Within MACE-MPA-0 (machine-learned potential), LiBiZr2O6 (space group P4/mmm) is found to have a lowest optical-branch frequency at the BZ center (negative for an imaginary mode) of -245.6 cm-1. Within PBE, RbCa4AsO3 (space group P-6m2) (-0.8% uniaxial strain along [0001]) is found to have a lowest optical-branch frequency at the BZ center (negative for an imaginary mode) of -28.91 cm-1, an average electronic part of the relative permittivity of 4.343 and a directionally averaged long-wavelength refractive index of 2.084. Within rVV10, Sc2Ge2Te5 (space group P-3m1) (-2% biaxial strain in the (0001) plane) is found to have a lowest optical-branch frequency at the BZ center (negative for an imaginary mode) of 30.25 cm-1. Rb2MoCl6 (space group Fm-3m) was studied in PBE, where its lowest optical-branch frequency at the BZ center (negative for an imaginary mode) equals 27.25 cm-1. Within PET-OMat-S (machine-learned potential), Hf3PtSi4 (space group Pm) is found to have a lowest optical-branch frequency at the BZ center (negative for an imaginary mode) of 67.96 cm-1. Ni2OS (space group P3m1) was studied in MACE-MPA-0 (machine-learned potential), where its lowest optical-branch frequency at the BZ center (negative for an imaginary mode) equals 60.45 cm-1. Within LDA, Al3InN4 (space group Pm-3m) (at 9 GPa) is found to have a lowest optical-branch frequency at the BZ center (negative for an imaginary mode) of 194.9 cm-1 and an average electronic part of the relative permittivity of 5.772. Within rigid-ion Morse (force field), Zr3Ti2O10 (space group I4/mmm) is found to have a lowest optical-branch frequency at the BZ center (negative for an imaginary mode) of -131.0 cm-1. Within SevenNet-l3i5+D3(BJ) (machine-learned potential), MgCdGe2O6 (space group R3) is found to have a lowest optical-branch frequency at the BZ center (negative for an imaginary mode) of 129.1 cm-1. ZrCd2 (space group Fd-3m) was studied in PBEsol, where its lowest optical-branch frequency at the BZ center (negative for an imaginary mode) equals 10.55 cm-1. Within GFN1-xTB (tight binding), Ge3Si (space group C2/m) (-1.6% biaxial strain in the (100) plane) is found to have a lowest optical-branch frequency at the BZ center (negative for an imaginary mode) of 61.67 cm-1. Within PBE, MgPb (space group P4/mmm) (+3.6% biaxial strain in the (001) plane) is found to have a lowest optical-branch frequency at the BZ center (negative for an imaginary mode) of 128.3 cm-1. half-Heusler titanium cobalt antimonide (+2.4% uniaxial strain along [110]) was studied in PBEsol, where its lowest optical-branch frequency at the BZ center (negative for an imaginary mode) equals 228.1 cm-1, its average electronic part of the relative permittivity equals 20.03 and its directionally averaged long-wavelength refractive index equals 4.476. Within PET-OMat-S (machine-learned potential), Ba2TiMnO6 (space group P4/mmm) (remark: not the ground state) is found to have a lowest optical-branch frequency at the BZ center (negative for an imaginary mode) of -237.8 cm-1. Within PBE, B2 ruthenium monoaluminide (space group Pm-3m) (-1.2% biaxial strain in the (001) plane) is found to have a lowest optical-branch frequency at the BZ center (negative for an imaginary mode) of 312.2 cm-1. CdZnSeTe (space group P3m1) (+2.4% uniaxial strain along [11-20]) was studied in Stillinger-Weber (force field), where its lowest optical-branch frequency at the BZ center (negative for an imaginary mode) equals 68.24 cm-1.